First-principles data

[ωB97X-D3(BJ)] the gas-phase reaction Mo(CO)5 + Si(OH)(NH2)3 → MoH(OSi(NH2)3)(CO)5, second reactant: a molecular model of a silanol on nitride; surface modeled: silicon nitride (remark: the path may end in a higher isomer of the product): ΔZPE_rxn = -6.7 kJ mol⁻¹